Zr3NbBi (space group C2/m) | DFT (PBEsol) | cell volume per atom 22.0 Å³ per atom
ordered Mg₀.₄Cd₀.₂Zn₀.₄Se (space group I4̄m2), V(Mg)⁰ center, 30-atom supercell, elemental reference states | MACE-MPA-0 (machine-learned potential) | defect formation energy 3.72 eV
InSnAu₄Sb₂Bi₄ (space group Pm) | MACE-MPA-0 (machine-learned potential) | cell volume per atom 28.0 Å³ per atom
Ga₃Ta₅ (101) (space group I4/mcm), 11.3 Å thick | r2SCAN+SOC | work function 4.28 eV